First-principles data

Within Boltzmann equation in r²SCAN, tetragonal Sc₄Ga₂O in I4/mmm, no. 139 is found to have a Wigner coherence term as a fraction of the total lattice thermal conductivity at room temperature (r2SCAN, Boltzmann transport) of 2.28 % and a ⟨Γ/ω⟩ (phonon BTE, r2SCAN, 300 K) of 1.28 %. The (112̄) facet of triclinic Ca₄Ti₃SnSi₄O₂₀ in P1̄, no. 2 was studied in r²SCAN, where its E_surf equals 0.80 J/m^2.